Simulation summary

compound; symmetry; case; theory; remark; result
L12 Pd3Fe (1 1 1) surface; -; film 6.7 angstroms in thickness; GGA-PBE; -; "DOS within ~0.2 eV of EF 0.974 states/eV per atom; DOS spin polarization near EF -51.54 %; maximum local spin moment 3.325 μ_B"
NiFe; P-6m2; (11-20) surface, 8.6 Å film; r2SCAN+rVV10; -; "DOS within ~0.2 eV of EF 0.614 states/eV per atom; DOS spin polarization near EF -66.77 %; maximum local spin moment 3.147 μ_B"
manganese selenide (MnSe); #225; (0 0 1) slab, film 7.9 angstroms in thickness; GGA-PBEsol; not the ground state; "DOS within ~0.2 eV of EF 0.406 states/eV per atom; DOS spin polarization near EF -12.93 %; maximum local spin moment 4.071 μ_B"
MnPSe3; R-3; sheet, 2 layers; DFT-LDA; not the ground state; "DOS within ~0.2 eV of EF 0.412 states/eV per atom; DOS spin polarization near EF 45.70 %; maximum local spin moment 4.220 μ_B"
rock-salt indium nitride (0 0 1) surface; -; film 9.3 angstroms in thickness; PW91; doubtful; DOS within ~0.2 eV of EF 0.129 states/eV per atom
CoNiGeSi; Pmm2; (110) surface, 9.0 Å film; GGA-PBE; -; DOS within ~0.2 eV of EF 0.639 states/eV per atom
Ru2Ir (0001) surface; #164; film 13.2 angstroms in thickness; WC; -; DOS within ~0.2 eV of EF 1.162 states/eV per atom
TiVSi4; Amm2; (010) surface, 6.9 Å film; GGA-PBE; -; DOS within ~0.2 eV of EF 0.515 states/eV per atom